First-principles data

BaIn2Bi (P4/mmm) | r²SCAN+rVV10 | quadrupole coupling size (In): 131 MHz | highest NQR line (In): 21.3 MHz | field gradient Vzz (Bi): 57.9 ×10²¹ V/m² | field gradient's asymmetry (Bi): 0.00 | quadrupole coupling size (Bi): 590 MHz | highest NQR line (Bi): 98.4 MHz